Calculated properties

## MnIr4(110) surface (space group I4/m), 8.5 Å film
PBEsol results
remark: not the ground state
surface energy σ: 3.56 J m⁻²

## InAl3P4 (space group Cm), (010) surface, 5.9 Å film
PET-OMat-S (machine-learned potential) results
surface energy σ: 0.75 J m⁻²

## double perovskite LiLa2ReO6(010) surface, 5.7 Å film
r²SCAN results
surface energy σ: 1.17 J m⁻²

## CaHgBr2(11-20) surface (space group R-3m), 6.2 Å film
r²SCAN results
surface energy σ: 0.27 J m⁻²

## La5InSe4(100) surface (space group I4/m), 9.7 Å film
r²SCAN results
surface energy σ: 0.83 J m⁻²

## SrIr2SnSb(100) surface (space group P4/nmm), 6.6 Å film
MACE-MPA-0 (machine-learned potential) results
surface energy σ: 0.86 J m⁻²

## WCo3 (space group Pmmn), (100) surface, 8.1 Å film
EAM (force field) results
surface energy σ: 1.96 J m⁻²

## Zr5Ru4Cu(110) surface (space group P4/mmm), 6.8 Å film
HSE06 results
remark: doubtful: it includes the strain energy of another functional's geometry
surface energy σ: 2.22 J m⁻²